Calculated properties

orthorhombic TiTe₅ [Cmcm], freestanding sheet, N = 2 layers by r²SCAN+D3(BJ) => density of states within about 0.2 eV of the Fermi level 0.116 states/eV per atom